- single gas-phase pair of neutral Ga and Br atoms, most stable electronic state found within the spin-unrestricted approach: scalar-relativistic r2SCAN twice the total spin projection (2S_z) at 2 Å 0.00
- single gas-phase pair of neutral He and Ga atoms, most stable electronic state found within the spin-unrestricted approach: scalar-relativistic r2SCAN twice the total spin projection (2S_z) at 2.2 Å 1, twice the total spin projection (2S_z) at 2.4 Å 1, twice the total spin projection (2S_z) at 2.6 Å 1, twice the total spin projection (2S_z) at 2.8 Å 1
- single gas-phase pair of neutral S and Cs atoms, most stable electronic state found within the spin-unrestricted approach: scalar-relativistic CCSD(T) (remark: unlike r2SCAN's) twice the total spin projection (2S_z) at 0.6 Å 3
- single gas-phase pair of neutral Ru and Bi atoms, most stable electronic state found within the spin-unrestricted approach: scalar-relativistic Hartree-Fock (remark: unlike r2SCAN's) twice the total spin projection (2S_z) at 0.5 Å 3, twice the total spin projection (2S_z) at 0.9 Å 1, twice the total spin projection (2S_z) at 1.4 Å 3, twice the total spin projection (2S_z) at 1.5 Å 5, twice the total spin projection (2S_z) at 1.6 Å 5
- single gas-phase pair of neutral Kr and W atoms, most stable electronic state found within the spin-unrestricted approach: scalar-relativistic r2SCAN twice the total spin projection (2S_z) at 2.4 Å 6, twice the total spin projection (2S_z) at 2.6 Å 6, twice the total spin projection (2S_z) at 2.8 Å 6, twice the total spin projection (2S_z) at 3 Å 6, twice the total spin projection (2S_z) at 3.25 Å 6
- single gas-phase pair of neutral Pd and Re atoms, most stable electronic state found within the spin-unrestricted approach: scalar-relativistic r2SCAN twice the total spin projection (2S_z) at 1.8 Å 5, twice the total spin projection (2S_z) at 2 Å 5, twice the total spin projection (2S_z) at 2.2 Å 5
- single gas-phase pair of neutral Ar and Cu atoms, most stable electronic state found within the spin-unrestricted approach: scalar-relativistic LDA (remark: unlike r2SCAN's) twice the total spin projection (2S_z) at 0.4 Å 1
- single gas-phase pair of neutral Lu and Tl atoms, most stable electronic state found within the spin-unrestricted approach: scalar-relativistic ωB97M-V (remark: unlike r2SCAN's) twice the total spin projection (2S_z) at 0.6 Å 0.00, twice the total spin projection (2S_z) at 0.8 Å 0.00, twice the total spin projection (2S_z) at 0.9 Å 0.00, twice the total spin projection (2S_z) at 1.2 Å 2, twice the total spin projection (2S_z) at 1.3 Å 2, twice the total spin projection (2S_z) at 1.4 Å 2
- single gas-phase pair of neutral Be and Mg atoms, most stable electronic state found within the spin-unrestricted approach: scalar-relativistic r2SCAN twice the total spin projection (2S_z) at 1.3 Å 2, twice the total spin projection (2S_z) at 1.4 Å 2, twice the total spin projection (2S_z) at 1.5 Å 2, twice the total spin projection (2S_z) at 1.6 Å 2, twice the total spin projection (2S_z) at 1.8 Å 2, twice the total spin projection (2S_z) at 2 Å 2
- single gas-phase pair of neutral Cl and Te atoms, most stable electronic state found within the spin-unrestricted approach: scalar-relativistic r2SCAN twice the total spin projection (2S_z) at 1.2 Å 1, twice the total spin projection (2S_z) at 1.3 Å 1, twice the total spin projection (2S_z) at 1.4 Å 1, twice the total spin projection (2S_z) at 1.5 Å 1, twice the total spin projection (2S_z) at 1.6 Å 1, twice the total spin projection (2S_z) at 1.8 Å 1
- an isolated pair of neutral Fe and Re atoms, lowest electronic state found, spin-unrestricted: scalar-relativistic PBE0 (remark: unlike r2SCAN's) twice the total spin projection (2S_z) at 1.8 Å 5
- single gas-phase pair of neutral Sr and Rh atoms, most stable electronic state found within the spin-unrestricted approach: scalar-relativistic r2SCAN twice the total spin projection (2S_z) at 1.4 Å 1, twice the total spin projection (2S_z) at 1.5 Å 1, twice the total spin projection (2S_z) at 1.6 Å 1, twice the total spin projection (2S_z) at 1.8 Å 1, twice the total spin projection (2S_z) at 2 Å 1, twice the total spin projection (2S_z) at 2.2 Å 1